First-principles data

Calculations on Al₂PSb (P4̄m2, tetragonal) (+2.4% uniaxial strain along [100]) with PBE+D3 yield a lowest optical-branch frequency at the BZ center (negative for an imaginary mode) of 96.93 cm^-1.

Calculations on a sheet of C (-2% uniaxial strain in its plane, at right angles to a shortest lattice vector) with LCBOP (force field) yield a lowest optical-branch frequency at the BZ center (negative for an imaginary mode) of 814.5 cm^-1.